DFT results

LaCuSbAs (space group P4/nmm) by DFT (PBEsol) -> volumetric mass density 7.52 g/cm^3, density of states at the Fermi energy 0.19 per eV per atom
CsP2Pt2 (space group C2/m) by r2SCAN meta-GGA -> volumetric mass density 7.86 g/cm^3, crystal binding energy relative to isolated atoms 4.42 eV per atom, density of states at the Fermi energy 0.281 per eV per atom
Ge3SiO8 (space group P21/c) by r2SCAN meta-GGA -> volumetric mass density 5.80 g/cm^3, energy above the convex hull of competing phases 51 meV/atom
PbCN2 (space group Pnma) by r2SCAN meta-GGA -> volumetric mass density 6.37 g/cm^3, energy above the convex hull of competing phases 64 meV/atom, crystal binding energy relative to isolated atoms 4.95 eV per atom; vs measured: density 6.6 g/cm³ (293 K)
LT-lithium cobalt oxide by r2SCAN meta-GGA -> volumetric mass density 5.14 g/cm^3, energy above the convex hull of competing phases -52 meV/atom, crystal binding energy relative to isolated atoms 4.75 eV per atom; vs measured: LiCoO2 (layered rhombohedral, R-3m): density 5.05 g/cm³
Th3Ni6H (space group R32) by r2SCAN meta-GGA -> volumetric mass density 10.57 g/cm^3, crystal binding energy relative to isolated atoms 5.16 eV per atom, density of states at the Fermi energy 0.904 per eV per atom
Cl6NbRb (space group C2/c) by r2SCAN meta-GGA -> volumetric mass density 2.87 g/cm^3, energy above the convex hull of competing phases -34 meV/atom, crystal binding energy relative to isolated atoms 3.63 eV per atom
ILa3Ni4 (space group P-6m2) by r2SCAN+rVV10 -> volumetric mass density 7.00 g/cm^3, energy above the convex hull of competing phases 16 meV/atom, crystal binding energy relative to isolated atoms 4.79 eV per atom, density of states at the Fermi energy 1.13 per eV per atom
CuGa5Ti2 (space group P4/mmm) by r2SCAN meta-GGA -> volumetric mass density 7.16 g/cm^3, energy above the convex hull of competing phases -11 meV/atom, crystal binding energy relative to isolated atoms 3.84 eV per atom, density of states at the Fermi energy 0.27 per eV per atom
Ba2InRh3 (space group Cm) by r2SCAN meta-GGA -> volumetric mass density 7.39 g/cm^3, energy above the convex hull of competing phases 30 meV/atom, crystal binding energy relative to isolated atoms 4.11 eV per atom, density of states at the Fermi energy 0.46 per eV per atom
BBeRh6Sn5 (space group P-62m) by r2SCAN meta-GGA -> volumetric mass density 9.67 g/cm^3, energy above the convex hull of competing phases -18 meV/atom, crystal binding energy relative to isolated atoms 5.05 eV per atom, density of states at the Fermi energy 0.29 per eV per atom
HgLu2S4 (space group Pnma) by r2SCAN+rVV10 -> volumetric mass density 6.85 g/cm^3, energy above the convex hull of competing phases 34 meV/atom, crystal binding energy relative to isolated atoms 4.88 eV per atom
B2F7K (space group R-3) by r2SCAN meta-GGA -> volumetric mass density 2.42 g/cm^3, energy above the convex hull of competing phases 37 meV/atom, crystal binding energy relative to isolated atoms 5.05 eV per atom
RuSi53 (space group F-43m) by r2SCAN meta-GGA -> volumetric mass density 2.43 g/cm^3, crystal binding energy relative to isolated atoms 4.68 eV per atom
InNiY (space group P-62m) by r2SCAN meta-GGA -> volumetric mass density 7.26 g/cm^3, energy above the convex hull of competing phases 3 meV/atom, crystal binding energy relative to isolated atoms 4.27 eV per atom, density of states at the Fermi energy 0.88 per eV per atom
NiSnY (space group Pnma) by DFT (PBE) -> volumetric mass density 7.17 g/cm^3, energy above the convex hull of competing phases -82 meV/atom, crystal binding energy relative to isolated atoms 4.73 eV per atom, density of states at the Fermi energy 0.58 per eV per atom